0.25 ML O(hcp)/Ru(0001)-(2×2), O atom (bonded to H and C; donating an H bond to O) of intact adsorbed tBuCOOH, coverage 0.99 per nm²; PBEsol ΔSCF on r2SCAN+rVV10 geometries (remark: not checked against measurements); core-level O 1s binding-energy shift (relative to O bonded to H and C in gaseous tBuCOOH, after adding the adsorbate-free surface's work function): -1.37 eV
tetragonal (P42/nmc) Hf0.5Zr0.5O2 with Nb on 12.5% of the cation sites and compensating vacancies on 3.12% of the cation sites, stress-free, one quasi-random Zr14Hf13Nb4O64 cell; HSE06 on r2SCAN+rVV10 geometries (remark: not checked against measurements; the tetragonal cell is distorted, and is tetragonal only on average); ΔE$_{HOMO}$ relative to the polar Pca2_1 phase, aligned at the anions: -0.07 eV; conduction band minimum relative to that of the polar Pca21 phase (aligned at the anions): 0.16 eV
gaseous Ti(NMe2)2(OH)2, name: bis(dimethylamido)dihydroxotitanium; ωB97X-D3(BJ); shortest Ti–N bond length (central atom to ligand): 1.871 Å; longest Ti(center)–N(ligand) distance: 1.878 Å; shortest Ti–O bond length (central atom to ligand): 1.822 Å; longest Ti(center)–O(ligand) distance: 1.835 Å; nitrogen–titanium–nitrogen angle: 106 degrees; smallest N–Ti–O bond angle: 108 degrees
gaseous Zn2Cl4 in the saturated vapor over solid ZnCl2, framework structure, space group I-42d, 2 formula units per primitive cell; r2SCAN+rVV10//rev-vdW-DF2 (remark: the same calculation in rev-vdW-DF2 missed its lab check on differences between like compounds; melting and decomposition are ignored); equilibrium mole fraction at the temperature corresponding to a vapor pressure of 1 mmHg: 0.015
Ge (Fd-3m) with B on 0.463% of the Ge sites (2.0×10²⁰ cm⁻³), periodic array of neutral dopants, at the undoped r2SCAN lattice, no spin-orbit coupling, conduction band edge taken at L; r2SCAN (remark: the same calculation in HSE06 missed its lab check; the band edge that is followed isn't the host's outermost in this method); calculated doping-induced change in the separation of the host-like conduction and valence band edges: -0.009 eV
amorphous In-Ga-Zn-O (In:Ga:Zn = 2:1:3), O atom (bonded to 3 In and 1 Zn at 2.00 to 2.19 Å), defect-free, quenched sample 1; r2SCAN (remark: such values missed their lab check; a learned potential made the glass); C_Q(¹⁷O): 1.90 MHz; quadrupole asymmetry parameter η: 0.18
substitutional Ir impurity at a lattice site 4.4 Å beneath the (110) surface of W; rev-vdW-DF2; signed vertical distance of Ir above the clean slab's top atoms: -4.43 Å; off-site displacement of Ir: 0.01 Å; shortest Ir–W distance: 2.77 Å; atoms-in-molecules (AIM) charge of iridium: -1.14 e; maximum host-atom displacement Δr$_{max}$: 0.05 Å
amorphous In-Ga-Zn-O (In:Ga:Zn = 2:2:1), O atom (bonded to 1 In, 1 Ga and 1 Zn; 3.90 Å from the defect) at interstitial H (charge +1; as a hydroxyl; nearest metals In at 2.3 Å, In at 2.6 Å, In at 2.7 Å, In at 2.7 Å and Ga at 3.0 Å); r2SCAN (remark: such values missed their lab check; a learned potential made the glass; includes a lasting rearrangement of the glass); C_Q(¹⁷O): 4.10 MHz; quadrupole asymmetry parameter η: 0.23
RP-type layered perovskite Sr$_{2}$TiO$_{4}$, (001) film clamped to the lattice of LaNiO3, space group I4/mmm, the ideal Ruddlesden-Popper cell's axes a ≤ b; LDA (remark: not checked against measurements); lattice parameter a: 3.759 Å; cell length b: 3.759 Å; c: 12.542 Å; unit-cell volume per formula unit (V/Z): 88.60 Å^3; average bond angle at anions shared by neighboring octahedra: 180.0 degrees
amorphous In-Ga-Zn oxide (In:Ga:Zn = 1:1:4), In atom (bonded to 6 O; 2.72 Å from the defect) at interstitial H (charge -1; as a hydroxyl; nearest metals Ga at 2.5 Å, In at 2.5 Å, In at 2.6 Å, In at 2.7 Å and Zn at 2.8 Å); r2SCAN (remark: such values missed their lab check, which had only other elements; a learned potential made the glass; it may ionize in a larger cell; metals trap two of the electrons, and in HSE06 such forms are almost never as stable as charge +1; includes a lasting rearrangement of the glass); indium-115 quadrupolar coupling C_Q: 163 MHz; quadrupole asymmetry parameter η: 0.51
a free-standing (110) film of 6 cation layers cut from anatase (I41/amd) TiO2, bare; HSE06 on r2SCAN+rVV10 geometries (remark: not checked against measurements; these methods wrongly put other TiO2 phases below rutile); relative energy E$_{rel}$ (bulk P42/mnm rutile = 0): 528.1 meV per cation; energy of the parent bulk crystal relative to bulk rutile (P42/mnm): -91.7 meV per cation
reaction CHC* → CH* + C* on Si-terminated HfSi(210) (axes b < c < a); harmonic transition-state theory on rev-vdW-DF2 (remark: this method missed its lab check on barriers; the surface itself rearranges); log10 of the rate constant of the forward reaction in s⁻¹ at 200 °C: -2.9; log10 of the rate constant of the forward reaction in s⁻¹ at 300 °C: 0.0; log10 of the rate constant of the forward reaction in s⁻¹ at 400 °C: 2.0; log10 of the reverse rate constant in s⁻¹ at 300 °C, per site at unit coverages: 3.6